- Sr2Lu2Cu2Se3S3 in Cm: WC (remark: doubtful: it includes the strain energy of another functional's geometry) formation energy -1.70 eV per atom
- Hf2Al in P-62m: r2SCAN formation energy -0.23 eV per atom
- gadolinium indate in R-3c, #167: r2SCAN formation energy -2.67 eV per atom
- Ge3Pb3C2 in R3m, #160: PBEsol formation energy 0.58 eV per atom
- Ag2PbSnCl6 in R3, #146: TM (remark: doubtful: it relaxed to a cell whose proportions differ from the given one's by over 8%) formation energy -0.87 eV per atom
- PtPd2Cu in Cmmm, #65: MS-PBEl formation energy -0.11 eV per atom
- Pb6S5 in C2/m, #12: r2SCAN formation energy -0.53 eV per atom
- La2AgCuSi2 in P-6m2: PBEsol formation energy -0.59 eV per atom
- La2Ni2GeAs in P-6m2, #187: r2SCAN formation energy -0.97 eV per atom
- Ti2SiN in P6_3/mmc, #194: PET-MAD-S 1.6 (machine-learned potential) formation energy -1.33 eV per atom
- InGa5Sb5As in P3m1, #156: optB86b-vdW (remark: doubtful: it includes the strain energy of another functional's geometry) formation energy -0.11 eV per atom
- V4Ge3Sn in R3m, #160: HSE06 formation energy 0.05 eV per atom
- LiScNiSn in F-43m: RPA@r2SCAN (remark: doubtful: it includes the strain energy of another functional's geometry) formation energy -0.66 eV per atom
- Mg2PtSn in P4/mmm, #123: PET-MAD-S 1.6 (machine-learned potential) formation energy -0.54 eV per atom
- ZrAsP in P4/nmm, #129: r2SCAN formation energy -1.01 eV per atom
- KSrRhF6 in P312, #149: PET-MAD-S 1.6 (machine-learned potential) formation energy -2.89 eV per atom
- IrCuZnSn in I-4m2, #119: PET-OMAD-S (machine-learned potential) formation energy -0.11 eV per atom
- TaAl in Cmmm, #65: RPA@r2SCAN formation energy -0.25 eV per atom; vs measured: TaAl (phase not stated): formation enthalpy -19.2 kcal/mol, or -0.416 eV/atom (298 K)
- Rb2TlPO4 in Imm2, #44: r2SCAN+D3(BJ)-ATM formation energy -2.15 eV per atom
- Ag3AuS2 in R32, #155: r2SCAN formation energy -0.12 eV per atom
- In2BSb3 in I-4m2: LDA formation energy 0.29 eV per atom
- Na2ZnSnSeTe3 in Cm, #8: HSE06 formation energy -0.65 eV per atom
- V2Ru3Ir3 in P-6m2, #187: PBEsol formation energy -0.33 eV per atom
- SrSiN2 in Cmce: MS-PBEl formation energy -1.13 eV per atom
- Sb4SeTe5 in C2/m, #12: r2SCAN+D4 formation energy -0.16 eV per atom
- SrAuZn2Ge in I4mm, #107: r2SCAN formation energy -0.53 eV per atom
- HfTiPd in P4/nmm, #129: optB88-vdW (remark: doubtful: it includes the strain energy of another functional's geometry) formation energy -0.50 eV per atom
- CsRbF2 in P4/mmm, #123: PET-MAD-S 1.6+D3(BJ) (machine-learned potential) formation energy -2.87 eV per atom
- PdPbF6 in R-3, #148: N12 (remark: doubtful: it includes the strain energy of another functional's geometry) formation energy -1.78 eV per atom
- MgSc2ZrO in P4/mmm: HSE06 formation energy -1.19 eV per atom
- InSbSe3 in Cmc2_1, #36: HSE06+D3(BJ) formation energy -0.45 eV per atom
- CuMgAs in P63mc: LAK (remark: doubtful: it includes the strain energy of another functional's geometry) formation energy -0.35 eV per atom